## Rb3AmO4 (rubidium americium oxide) (P2/c)
DFT (r2SCAN) results
valence band effective density of states N_v at 300 K: 3.1e+20 per cm³
ΔE to next VB (same spin): 0.00 eV
absolute VBM↑–VBM↓ separation: 1.01 eV

## ZrSnSe4 (zirconium tin selenide) (Cmc2_1)
r2SCAN+rVV10 results
m_h* (∥ c): 0.23 m0
effective hole mass parallel to b: 0.96 m0
m_h* along a: 1.3 m0

## CaBiO(PO4) (P-1)
DFT (r2SCAN) results
energy separation ΔE to the next valence band: 0.44 eV

## BaLa2WO7 (P21/c)
DFT (r2SCAN) results
modulus of elasticity in shear: 53.5 GPa
Young's modulus E: 137 GPa
Poisson's coefficient ν: 0.28
ρ: 7.30 g cm⁻³
modulus of hydrostatic compression: 102 GPa
universal elastic anisotropy index: 0.31

## ScPt2Cu intermetallic (I4/mmm)
DFT (r2SCAN) results
V/N: 15.2 Å³/atom

## AuTeI3 (P1)
r2SCAN+rVV10 results
I 5p orbital occupancy per atom: 5.2
occupied I 5p band center relative to the valence band maximum: -2.25 eV

## Cs3Cu2F7 (cesium copper fluoride) (I4/mmm)
hybrid DFT (HSE06) results
magnitude of the largest Cu magnetic moment within atomic spheres: 0.83 μB

## Y6AuBi2 (P-62m)
r2SCAN+rVV10 results
Y 4d orbital occupancy per atom: 2.1
Y 4d-band center vs. E_F (occupied states): -1.84 eV
Au 5d orbital occupancy per atom: 9.4
Au 5d-band center vs. E_F (occupied states): -5.22 eV
Bi 6s orbital occupancy per atom: 1.6
Bi 6s-band center vs. E_F (occupied states): -11.54 eV